Computed values

With MACE-MPA-0 (machine-learned potential), we obtain for Y3Si6N11 [P4bm] an average volume per atom of 12 Å³/atom.